Computed values

Cd2Zn4S3Te3 (space group P3m1) by PBEsol => K0 55 GPa
GaSc3AlN5 (space group P1) by PBEsol => K0 162 GPa